When FeCo2MoO6 (R3, rhombohedral) is calculated with DFT (r2SCAN), the largest local spin magnetic moment μ_spin is 4.000 μB.
When Al2AsN (P4/mmm, tetragonal) (-3% [100] uniaxial strain) is calculated with DFT (LDA) (remark: without LO-TO splitting), the maximum zone-center phonon frequency (no LO-TO splitting) is 484 cm-1.
We ran DFT (r2SCAN) on Zr2AlN MAX phase (remark: doubtful: it includes the strain energy of another functional's geometry) and found that its E_f is -1.23 eV/atom.
When wurtzite AlAs (P63mc) is calculated with DFT-PBE, the GH is 39.37 GPa, the aggregate Young's modulus Y (VRH) is 98.68 GPa, the elastic modulus C11 is 124.5 GPa, the elastic modulus C12 is 44.08 GPa and the elastic modulus C13 is 30.34 GPa. Experiment gives AlAs (F-43m) a shear modulus of 42.4 GPa and a Young's modulus of 116 GPa.